Within r2SCAN, the (010) surface of HgCd3In2As2S4 in Pm is found to have a surface energy σ of 0.45 J m-2.
Within r2SCAN, Sc3TiN3(3 1 -1) surface in Cm is found to have a surface energy σ of 1.41 J m-2.
The (101) surface of Sr3CaY2MgSn5O18 in P21/m was studied in r2SCAN, where its surface energy σ equals 1.26 J m-2.
Hf3ZrB4N(1 1 0) surface in Pmmm was studied in PBEsol, where its surface energy σ equals 2.68 J m-2.